First-principles data

Within transition-state theory on PBEsol with r²SCAN+rVV10's prefactor, a single Ag adatom at a close-packed step of Cu(100) (remark: the same calculation in r2SCAN+rVV10 missed its lab check on barriers) is found to have a periphery-diffusion hopping rate per path along the foot of the step at 25 °C of 8.1e+07 s⁻¹, a periphery-diffusion hopping rate per path along the foot of the step at 100 °C of 6.3e+08 s⁻¹, a periphery-diffusion hopping rate per path along the foot of the step at 250 °C of 6.7e+09 s⁻¹ and a periphery-diffusion hopping rate per path along the foot of the step at 400 °C of 2.5e+10 s⁻¹.